When interstitial P in Al (Fm-3m) (most stable site, P next to 6 Al, host Al displaced off the lattice sites) is calculated with DFT (r2SCAN), the vibrational energy ħω of P in the fixed host (lowest of three modes) is 33 meV, the vibrational energy ħω of P in the fixed host (middle of three modes) is 33 meV and the vibrational energy ħω of P in the fixed host (highest of three modes) is 41 meV. We ran HISS on the C_2O≡Si• center near the SiO2/3C-SiC(001) interface (0.7 Å into the 3C-SiC from interface 1) (remark: one site in one model; the same calculation in HSE06 failed its lab check) and found that its transition level above valence band of 3C-SiC (+1/0) is 1.70 eV.